[DFT-PBEsol] Y2GaGe2 (C2/m): elastic Debye temperature θD = 336.2 K
[DFT-PBEsol] ordered Cd0.6Zn0.4Te (Cm): elastic Debye temperature θD = 182.0 K, harmonic mean of the directional hole effective masses = 0.163 m0
[PET-OMAD-S (machine-learned potential)] BaSrNiSbO6 (F-43m): elastic Debye temperature θD = 509.0 K
[EAM (force field)] NiPt5Al2 (I4/mmm): elastic Debye temperature θD = 281.8 K
[PET-OMat-S (machine-learned potential)] Ti7PtAg4 (C2/m): elastic Debye temperature θD = 263.8 K
[SG4] Li2SrSe2 (P-3m1): elastic Debye temperature θD = 308.9 K
[DFT-r2SCAN] TaCrP (P-62m): elastic Debye temperature θD = 422.2 K
[PET-OMAD-S (machine-learned potential)] Li2BaAsP (Fmm2): elastic Debye temperature θD = 362.5 K